Crystal	Symmetry	System	Functional	Result
hcp Au	P6_3/mmc, hexagonal	-0.8% biaxial strain parallel to (11-20)	r2SCAN	density of states N(E) averaged over approximately EF ± 0.2 eV 0.298 states/eV per atom; mean Fermi velocity ⟨vF⟩ 13.14 10⁵ m/s
MnP-type NiSi	-	(001) plane strained biaxially by +3%, remaining dimensions unchanged	PBE	density of states N(E) averaged over approximately EF ± 0.2 eV 0.274 states/eV per atom; total energy per atom referenced to zero strain 25.70 meV/atom; ⟨σ∥⟩ (tension positive) 10.36 GPa